DFT results

HSE gives a two-dimensional (2D) nanosheet of TiZrHfSe$_{6}$ a valence band maximum below the vacuum level of 5.87 eV. GGA-PBEsol gives a two-dimensional (2D) nanosheet of BiSbS$_{3}$ (+2.4% biaxial strain in its plane) (remark: doubtful) a valence band maximum below the vacuum level of 6.15 eV.